Calculated properties

| compound | space group | case | method | remark | result |
|---|---|---|---|---|---|
| FePt4Ni3 | I4/mmm | (100) surface, 5.7 Å film | PBEsol | - | work function 5.35 eV |
| ZrSnS4 | Pmn21 | sheet, 2 layers | HSE12s | - | calculated band gap 1.18 eV |
| WTi2 | I4/mmm | (1 1 0)-oriented surface, t_film = 9.0 Å | PBEsol | - | surface energy 2.28 J/m² |
| ScAg2Sb | P4/mmm | - | rev-vdW-DF2 | - | density of states within about 0.4 eV of the Fermi level 0.319 states/eV per atom |
| H2VO3 | C2/c | Ta(V), dopant: Ta, 25% | r²SCAN | - | net spin moment of the cell 4 μB; largest spin moment on one atom 1.154 μB |
| CePdCd | P-62m | (10-10) surface, 13.1 Å film | PBEsol | - | surface energy 1.34 J/m² |
| CuSr2Ba | R3m | - | HSE06 | - | density of states within about 0.4 eV of the Fermi level 0.893 states/eV per atom |
| TiZrO4 | P2/c | (0 1 0)-oriented surface, t_film = 15.4 Å | SevenNet-0 (machine-learned potential) | - | surface energy 0.54 J/m² |
| FePdOTe | P4/nmm | (1 0 1)-oriented surface, t_film = 3.5 Å | HISS | - | calculated band gap 0.00 eV |
| AgTi3Te6 | R-3 | (11-20)-oriented surface, t_film = 6.6 Å | r²SCAN | doubtful: it includes the strain energy of another functional's geometry | surface energy 0.38 J/m² |
| CoCa5O6 | C2/m | V(Ca)^{×} (site 1 of 3), 36-atom cell, μ_i = μ_i(pure element) | LDA | doubtful: it includes the strain energy of another functional's geometry | defect formation energy 5.36 eV |
| ZnCd4S5 | Imm2 | (1 0 0)-oriented surface, t_film = 4.0 Å | PBEsol | - | calculated band gap 2.20 eV |
| Al4InY5 | P4/mmm | (1 1 0)-oriented surface, t_film = 10.1 Å | PBEsol | - | work function 3.38 eV |
| LaVO4 | I41/a | (001) surface, 11.9 Å film | MACE-MPA-0 (machine-learned potential) | - | surface energy 0.69 J/m² |
| AsP5 | - | V(P)^{×} (site 4 of 5) in a sheet, supercell size: 30 atoms, chemical potential limit: As-rich | r²SCAN | - | defect formation energy 1.79 eV |
| GaNi4Sc | F-43m | Mn(Ni), 1/16 substitution | r²SCAN | - | density of states within about 0.4 eV of the Fermi level 0.693 states/eV per atom; spin polarisation near the Fermi level 0.18 %; net spin moment of the cell 4.062 μB; largest spin moment on one atom 3.299 μB |
| Al3Cu2NiZr3 | P31m | Cu(i)^{×}, supercell size: 27 atoms | PBEsol | - | density of states within about 0.4 eV of the Fermi level 0.568 states/eV per atom |
| Au3Pd9La6Si2Sb10 | P1 | middle dopant pair | optB88-vdW | doubtful: it includes the strain energy of another functional's geometry | interaction energy of the pair (negative for attraction) -0.186 eV |
| BiIn2LaTe4 | P2/m | - | r²SCAN | - | lattice constant a 7.974 Å; lattice constant b 4.585 Å; lattice constant c 8.296 Å |
| AuPd4Nb5 | P4/mmm | (1 1 0)-oriented surface, t_film = 7.9 Å | LDA | - | work function 4.22 eV |
| TiZrN2 | I41/amd | (0 0 1)-oriented surface, t_film = 4.4 Å | LDA | doubtful: it includes the strain energy of another functional's geometry | surface energy 1.79 J/m² |
| HfSrO3 | Cmcm | Sc(Sr) (8-fold site), 1/8 substitution | r2SCAN+D3(BJ)-ATM | - | net spin moment of the cell 1 μB; largest spin moment on one atom 0.592 μB |
| Mg4NiB15 | Cm | middle pair | PBEsol | - | calculated gap between filled and empty levels 0.000 eV |
| Cd4SSe2Te | I-42m | - | HSE06 | - | volume 29.5 Å³ per atom |
| K4PbF6 | R-3c | - | CAM-B3LYP | - | calculated widest gap near the Fermi level 9.070 eV; calculated gap between filled and empty levels 9.070 eV |
| NbTi2 | I4/mmm | - | r2SCAN+SOC | - | energy of formation 0.08 eV per atom |
| Ni2Sc3Mg2 | - | (110)-oriented slab, film thickness ~11 Å, plane indexed on the ordered lattice, In replacing the outermost Mg atoms | PBEsol | - | net moment 0.02 μB per atom |
| Pt6HfY | P4/mmm | V(Pt)^{×} (next to 8 Pt and 4 Y), supercell size: 32 atoms | HSE06 | - | density of states within about 0.4 eV of the Fermi level 0.376 states/eV per atom |
| Hf2NbPd9 | P4/mmm | neutral Hf vacancy, 24-atom cell | r²SCAN | - | density of states within about 0.4 eV of the Fermi level 0.249 states/eV per atom |
| Pt5Ni7 | C2/m | (001) surface, 11.0 Å film | HSE06 | doubtful: the cells may be in different spin or electronic states, so their differences needn't come from the stated change | net moment 0.73 μB per atom |
| Al8CuRu3 | Immm | - | AM05 | - | density of states within about 0.4 eV of the Fermi level 0.254 states/eV per atom |
| Pt2B | P63/mmc | - | HSE12s+SOC | - | density of states within about 0.4 eV of the Fermi level 0.394 states/eV per atom |